Calculated properties

According to r²SCAN ΔSCF on r²SCAN+rVV10 geometries, a surface Ga atom (bonded to 3 O, and to N of the adsorbate; 1.8 Å below the adsorbate-free surface's top heavy atom; one of 2 alike) beside the adsorbed product of the step Ta(NMe2)5 → Ta(NMe2)4* + NMe2* on bare amorphous InGaZnO4 (coverage 0.86 per nm²) (remark: its lab check passed, but had no case like this; one small patch, and a learned potential made the glass; its calibration, in a metal, may not carry over; the product may have lower forms) has a Ga 2p3/2 binding energy (referenced to the vacuum level of the adsorbate-free surface, calibrated to one measured line) of 1122.82 eV.